EuIrAl₄Si₂ in P4/mmm, Sr replacing Eu (Sr_Eu), 1 in 4
functional: DFT-r2SCAN
substitution energy E_sub: 0.46 eV